perovskite-phase KTaO3 (film orientation: (001), biaxial strain: -1%, SG: P4mm, axes: pseudocubic, a ≤ b) was studied in PBEsol (remark: not checked against measurements; functionals disagree on how polar it is), where its mean polar off-centring of tantalum along the a axis equals 0.000 Å, its avg. Ta polar shift ∥ b equals 0.000 Å and its mean Ta polar displacement ⟨uc⟩ equals 0.068 Å.